* SrCaCu2P2 in P-3m1, V_Ca⁰, 24-atom cell, from the pure elements: r²SCAN+rVV10 energy of formation 3.9 eV
* Ba5Al6 in P-6m2, Ba_i⁰, 33-atom cell, Al-rich: hybrid DFT (HSE06) (remark: doubtful: it includes the strain energy of another functional's geometry) energy of formation 2.3 eV
* Ga8NAs7 in R3, N_As⁰ (site 2 of 3), 32-atom cell, from the pure elements: DFT (r2SCAN) energy of formation 0.3 eV
* Sc2Zn3Si in Fmmm, V_Sc⁰ (next to 2 Sc, 2 Si and 10 Zn), 36-atom cell, from the pure elements: r²SCAN+D3(BJ)-ATM energy of formation 2.9 eV
* Zr3Ti2Pt3 in P6_3/mcm, Zr_i⁰, 32-atom cell, from the pure elements: DFT-PBEsol energy of formation 2.5 eV
* MgPdGa in I4mm, Mg_Ga⁰, 27-atom cell, from the pure elements: SCAN+rVV10 (remark: doubtful: it includes the strain energy of another functional's geometry) energy of formation 0.1 eV
* Mg14NiSn in P-6m2, Ni_Mg⁰ (next to 10 Mg, 1 Ni and 1 Sn), 32-atom cell, from the pure elements: vdW-DF2 (remark: doubtful: it includes the strain energy of another functional's geometry) energy of formation -0.2 eV
* SrCaPd4In2 in P-6m2, V_Sr⁰, 32-atom cell, from the pure elements: DFT (r2SCAN) (remark: doubtful) energy of formation 3.3 eV
* CaRh3GaGe in P-6m2, Ga_Ge⁰, 36-atom cell, from the pure elements: DFT-PBEsol energy of formation 0.3 eV
* Ca2Mg5As3N2 in I4/mmm, neutral Ca vacancy, 24-atom cell, from the pure elements: DFT (r2SCAN) energy of formation 5.3 eV
* BaPdSb2 in P2_1/m, B_i⁰, 32-atom cell, from the pure elements: PET-MAD-S 1.6 (machine-learned potential) energy of formation 2.9 eV
* In3AlAs2Sb2 in Pmm2, V_Al⁰, 32-atom cell, from the pure elements: DFT (r2SCAN) energy of formation 3.1 eV
* ZnBr2, Zn_Br⁰ in a sheet, 36-atom cell, Zn-rich: r²SCAN+D3(BJ)-ATM (remark: doubtful: it includes the strain energy of another functional's geometry) energy of formation 2.1 eV
* SrCaMgPSb in Cmc2_1, V_Mg⁰, 30-atom cell, from the pure elements: DFT-PBEsol (remark: doubtful) energy of formation 2.7 eV
* ScPtAl in Pnma, neutral Al interstitial, 24-atom cell, from the pure elements: MS-B86bl (remark: doubtful: it includes the strain energy of another functional's geometry) energy of formation 2.2 eV
* Zr8C3N2 in C2/m, neutral C interstitial, 26-atom cell, from the pure elements: DFT-PBEsol energy of formation -2.0 eV
* Ga3Al2B3P8 in P222, Al_B⁰ (site 1 of 3), 32-atom cell, from the pure elements: DFT-PBEsol energy of formation -1.5 eV
* Cr4GeSe8 in F-43m, neutral Se interstitial, 26-atom cell, from the pure elements: hybrid DFT (HSE06) (remark: doubtful: it includes the strain energy of another functional's geometry) energy of formation 2.1 eV
* Sc4IrZn3 in P4/mmm, Sc_Zn⁰ (site 1 of 3), 32-atom cell, from the pure elements: MACE-MPA-0 (machine-learned potential) energy of formation 1.5 eV
* Hf3Zr3CN3 in Cm, Zr_Hf⁰ (next to 3 C and 3 N), 30-atom cell, from the pure elements: hybrid DFT (HSE06) (remark: doubtful: it includes the strain energy of another functional's geometry) energy of formation 0.0 eV
* La5P4Sb in C2/m, V_P⁰ (site 1 of 2), 30-atom cell, from the pure elements: DFT-PBEsol energy of formation 2.9 eV
* BaNpP2O8 in C2/c, V_O⁰ (site 4 of 4), 48-atom cell, from the pure elements: MACE-MPA-0+D3(BJ) (machine-learned potential) energy of formation 4.8 eV
* Sc2Bi3SbTe9 in P1, V_Bi⁰ (site 3 of 3), 30-atom cell, from the pure elements: rVV10 energy of formation 2.1 eV
* Ca3Pt2Rh2Ge4 in Immm, V_Ca⁰ (12-fold site), 33-atom cell, from the pure elements: DFT (r2SCAN) energy of formation 3.6 eV
* GaAl6As7 in I-4m2, neutral As vacancy (site 1 of 4), 28-atom cell, from the pure elements: DFT-PBEsol energy of formation 3.1 eV
* Ta6NbWC8 in Immm, Nb_Ta⁰ (site 2 of 3), 32-atom cell, from the pure elements: PET-OMat-S (machine-learned potential) energy of formation 0.2 eV
* Ca2Ag4Al5 in Fmmm, Ca_i⁰, 33-atom cell, from the pure elements: DFT (r2SCAN) energy of formation 0.7 eV
* Ir3CoSi2 in Pmc2_1, V_Ir⁰ (next to 8 Ir and 5 Si), 24-atom cell, from the pure elements: DFT (LDA) (remark: doubtful: it includes the strain energy of another functional's geometry) energy of formation 1.7 eV
* FrCoF3 in P63/mmc, neutral Fr vacancy, 30-atom cell, from the pure elements: r²SCAN+rVV10 (remark: doubtful: the cells may be in different spin or electronic states, so their differences needn't come from the stated change) energy of formation 3.1 eV
* CdO in P6_3mc, O_i⁰, 32-atom cell, O-rich: MACE-MPA-0 (machine-learned potential) energy of formation 1.1 eV
* Al7P4As2Sb in R3m, neutral P vacancy (site 3 of 4), 56-atom cell, from the pure elements: DFT-PBEsol energy of formation 3.6 eV
* Ta3Nb2 in I4/mmm, V_Nb⁰, 25-atom cell, Nb-rich: hybrid DFT (HSE06) (remark: doubtful: it includes the strain energy of another functional's geometry) energy of formation 3.5 eV